First-principles data

compound  symmetry  case  method  remark  result
PtPd2Co3Si3  Amm2  -  WC  -  N(E) within ~0.2 eV of E_F 0.879 states/eV per atom; spin polarization P close to the Fermi level -41.04 %; max. atomic spin moment m_s 0.536 μ_B
LaZn5  P6/mmm  -2.4% biaxial strain parallel to (0001)  PBEsol  -  N(E) within ~0.2 eV of E_F 0.351 states/eV per atom; mean in-plane normal stress in the tension-positive convention -4.178 GPa
HfZr2TiN4  Pmm2  -3% biaxial strain parallel to (001)  PBEsol  -  N(E) within ~0.2 eV of E_F 0.342 states/eV per atom; E_strained − E_unstrained 37.03 meV/atom; mean in-plane normal stress in the tension-positive convention -18.26 GPa
AlBNAs  R3m  2 GPa  r²SCAN  -  N(E) within ~0.2 eV of E_F 0.141 states/eV per atom
WReS4  P-6m2  1 GPa  LDA  -  N(E) within ~0.2 eV of E_F 0.514 states/eV per atom; max. atomic spin moment m_s 0.000 μ_B
CrMoN2  P-3m1  +1.5% biaxial strain parallel to (0001)  PBE  doubtful  N(E) within ~0.2 eV of E_F 0.707 states/eV per atom; mean carrier speed at the Fermi energy 4.172 10⁵ m/s; E_strained − E_unstrained 7.972 meV/atom; mean in-plane normal stress in the tension-positive convention 9.147 GPa
V3Fe3Sn2  P-6m2  ε_[0001] = +3%, uniaxial  PBE  -  N(E) within ~0.2 eV of E_F 0.829 states/eV per atom; spin polarization P close to the Fermi level 8.78 %; max. atomic spin moment m_s 2.133 μ_B; E_strained − E_unstrained 6.528 meV/atom; σ_uniaxial (tensile > 0) 5.029 GPa
Ge2SiC  P3m1  0.5 GPa  r²SCAN+rVV10  -  N(E) within ~0.2 eV of E_F 0.373 states/eV per atom; mean carrier speed at the Fermi energy 6.895 10⁵ m/s